Calculated properties

formula & space group & system & theory & remark & result \\
\hline
m-WO$_3$(001), initially bare, θ(HCl) = 3.7 nm⁻² & - & simulation cell with a 1.08 nm² cross-section parallel to the surface & r2SCAN+rVV10 & - & shift of the vacuum level from the unmodified surface, relative to the potential deep in the slab 0.48 eV \\
rutile SnO$_2$ & #136 & Mg in an interstitial position ($\mathrm{Mg_{i}}$), defects of charge +2, no scattering by free electrons or holes, mean over crystal directions & PBEsol (partly with r2SCAN force constants) + T-matrix and Boltzmann transport & the same calculation in r2SCAN missed its lab check on dopants that give free carriers; the defect's scattering is probably a little low & lattice thermal conductivity (LTC) with 1 × 10^17 defects/cm^3 at T = 300 K 38.3 W m⁻¹ K⁻¹; lattice thermal conductivity κ$_L$ (300 K, 1e18 defects/cm³) 38.1 W m⁻¹ K⁻¹; 300 K lattice thermal conductivity at a defect density of 1E19 cm-3 36.3 W m⁻¹ K⁻¹; lattice thermal conductivity κ$_L$ (300 K, 1e20 defects/cm³) 26.6 W m⁻¹ K⁻¹; κ$_{lat}$(300 K) at a defect concentration of 1×10²¹ cm⁻³ 12.1 W m⁻¹ K⁻¹ \\
Pd$_2$Si & #189 & isolated [2$\bar{1}$$\bar{1}$0] nanowire with a diameter of 0.47 nm, made, 8 atoms per unit cell, composition Pd$_5$Si$_3$, T = 300 K, transport along the wire axis & PBEsol on rescaled r2SCAN geometries & not checked against measurements; partly reconstructed from the ideal cut; functionals differ widely on its moments; another spin state competes & ballistic conductance 2.02 G₀; ballistic electrical conductance divided by cross-section area 0.909 ×10¹⁵ S/m²; area-normalized ballistic conductance relative to bulk 2.58; σ/σ$_{bulk}$ in the constant relaxation time approximation with τ = τ$_{bulk}$ 2.00 \\
HfZrO4 & Pc & Mg on Hf's site next to Y on Zr's site, an ordered alloy, in its lowest form at each charge & HSE06 & the pair may not be bound; its two charges lie on unlike sites or axes; not checked against measurements & CTL (-1/-3) referenced to the valence band edge, cell volume changed hydrostatically by -1.5% 1.382 eV; CTL (-1/-3) referenced to the valence band edge, cell volume changed hydrostatically by +1.5% 1.332 eV; Fermi level above E$_V$ at which the stable charge state changes between -1 and -3, with -2% biaxial strain in the (001) plane 1.387 eV; Fermi level above E$_V$ at which the stable charge state changes between -1 and -3, with +2% biaxial strain in the (001) plane 1.361 eV; (-1/-3) charge transition level above the VBM at -1% strain under uniaxial stress along [100] 1.347 eV; (-1/-3) charge transition level above the VBM at +1% strain under uniaxial stress along [100] 1.359 eV \\
hexagonal La$_2$O$_3$ & - & C incorporated on the La sublattice ($\mathrm{C_{La}}$), μ$_{tot}$(q = -1) = 0 μB, μ$_{tot}$(q = -2) = 1 μB, q = -1 in a metastable atomic configuration & HISS & it has rearranged away from the named sites; one charge is never the lowest (negative U); the same atoms are lower as another defect; the host also self-traps holes; such values missed their lab check & full width at half maximum of the emission band at 0 K for hole capture at charge -2 0.57 eV \\
bare W(110) & - & one impact of a neutral 50 eV Ar atom, incident along the normal, aimed at a point 0.1 Å from the middle of the widest gap between the top atoms, on a line that passes 1.57 Å from W at the top and 1.73 Å from W at the top, slab at 0 K, depths below the host's highest atom, negative above it & r2SCAN molecular dynamics & one trajectory, not a mean & kinetic energy of the target slab 141.6 fs into the simulation 9.15 eV; kinetic energy of the target slab 183.2 fs into the simulation 12.40 eV; kinetic energy of the target slab 602.8 fs into the simulation 11.75 eV \\
pristine m-HfO$_2$($\bar{1}$11) surface & - & band of the Si-N stretch of N bonded to two C, Hf and Si (mixed with the symmetric Si-C stretch of CH3 bonded to Si; symmetric N-C stretch of CH3 bonded to N; one mode per cell) at the reacting site after the step SiMe2(NMe2)2 → SiMe2(NMe2)* + NMe2*, cell covering 1.3 square nanometres & r2SCAN+rVV10 & the product may have lower forms & average length of the bonds undergoing the stretching vibration 1.804 Å; Cartesian interatomic force constant along the bond 12.7 eV/Å²; assigned motion's contribution to the vibrational band 31 % \\
clean GaAs(110) surface after uptake of 8.9 O atoms/nm² & - & removal of one surface atom as Ga(g), simulation cell with a 1.35 nm² cross-section parallel to the surface & rev-vdW-DF2//r2SCAN+rVV10 & not checked against measurements; a rebuilt layer, which a real surface needn't reach; an upper bound & minimum removal energy over the sites sampled, any ligands coming from the surface 4.65 eV \\
bare Co(0001) slab & - & surface Co atom (bonded to 9 Co, and to N of the adsorbate; 0.1 Å above the adsorbate-free surface's top heavy atom; one of 3 alike) beside the adsorbed product of the step Ti(NMe2)4 → Ti(NMe2)3* + NMe2*, surface coverage 1.19 nm⁻² & r2SCAN on r2SCAN+rVV10 geometries & the product may have lower forms & ground-state QTAIM charge of Co 0.17 e; Bader charge on Co in the core-hole state, including the charge of the hole 0.04 e; local spin moment m$_s$(Co) in the ground state 1.83 μ_B; Co local spin moment in the core-ionized state 0.52 μ_B; initial-state ΔBE(Co 2p3/2) range across like atoms (max − min) 0.07 eV \\
bare ruthenium (0001) substrate & - & band of the symmetric Ru-O stretch of O bonded to three Ru (one mode per cell) at the reacting site after the step OMe* → O* + CH3* (earlier: OMe is adsorbed alone), cell covering 1.0 square nanometres & r2SCAN+rVV10 & such values missed their lab check in r2SCAN+rVV10; the product may have lower forms & harmonic frequency ω 520 cm^-1; harmonic wavenumber ν̃ of the deuterated analogue (D instead of H) 520 cm^-1 \\
OH-terminated α-Al$_2$O$_3$(1$\bar{1}$02) with 4.1 terminal OH nm⁻² and 4.1 bridging OH nm⁻² & - & band of the rock of CH3 bonded to Si (mixed with the antisymmetric Si-C stretch of CH3 bonded to Si; the 2nd highest in wavenumber of 3 such; 2 modes per cell) at the reacting site after the step O-H* + SiMe3(NMe2) → O-SiMe3* + HNMe2, cell covering 1.2 square nanometres & r2SCAN+rVV10 & such values missed their lab check in r2SCAN+rVV10; the product may have lower forms & lowest harmonic frequency in the band 740 cm^-1; harmonic vibrational frequency of the band's highest mode 757 cm^-1 \\
gaseous SiEtF & - & name: ethylfluorosilicon & G0W0@ωB97X-D3(BJ)//ωB97X-D3(BJ) & - & binding energy of occupied level 7, counted from the highest, with levels of like energy grouped 15.8 eV; binding energy of occupied level 8, counted from the highest, with levels of like energy grouped 18.0 eV \\